Computed values

Q: What does r2SCAN+SOC give for the point defect Ba_{Rb} in trigonal ordered Cs1.5Rb0.5KBi [P3m1] (1 in 4) (remark: doubtful: it includes the strain energy of another functional's geometry)?
A: The substitution energy is -0.09 eV.

Q: What does LDA give for the $\mathrm{Si_{Sb}}$ defect (site 1 of 3) in Ga$_{7}$P$_{4}$Sb$_{3}$ [Cm] (on 1 of 9 sublattice sites) (remark: doubtful: it includes the strain energy of another functional's geometry)?
A: The substitution energy is 0.19 eV.

Task: estimate the r2SCAN result for Cr substituting for Nb in ZrNbV2Ge2 [P4mm] (1 in 4).
Answer: substitution energy 1.54 eV

Task: estimate the r2SCAN+rVV10 result for the $\mathrm{Se_{As}}$ defect (site 2 of 5) in InAl$_{5}$As$_{5}$Sb [Pm] (on 1 of 20 sublattice sites).
Answer: substitution energy 0.52 eV

Task: estimate the r2SCAN+D3(BJ)-ATM result for the $\mathrm{Cd_{Al}}$ defect in InAlPAs [I2$_{1}$2$_{1}$2$_{1}$] (on 1 of 8 sublattice sites).
Answer: substitution energy 1.84 eV

Task: estimate the MS-B86bl result for Sb substituting for Nb in NbW2S3Se3 [P3m1] (1 in 4) (remark: doubtful: it includes the strain energy of another functional's geometry).
Answer: substitution energy 4.36 eV

Q: What does rMS-RPBEl give for the $\mathrm{S_{C}}$ defect in V$_{3}$C [Cmcm] (on 1 of 6 sublattice sites) (remark: doubtful: it includes the strain energy of another functional's geometry)?
A: The substitution energy is -0.32 eV.

Q: What does r2SCAN give for the $\mathrm{Hg_{Al}}$ defect in W$_{6}$IrAl [Pm$\bar{3}$] (on 1 of 4 sublattice sites)?
A: The substitution energy is 3.03 eV.